Simulation summary

According to GGA-PBEsol, the band of the skeletal bend at CH bonded to two C and O (mixed with the skeletal bend at Hf bonded to five O; rock of CH3 bonded to C; the higher in wavenumber of 2 such; 4 modes per cell) at the reacting site after the step O-H* + Hf(OiPr)4 → O-Hf(OiPr)3* + iPrOH on low-cristobalite SiO2(101) (single-silanol coverage: 4.9 nm⁻²) (1.6 nm² surface cell) (remark: not checked against measurements; another conformer than in r2SCAN+rVV10; the product may have lower forms; rough, from few k-points) has an IIR per cell (in-plane, x + y) of 55 km/mol.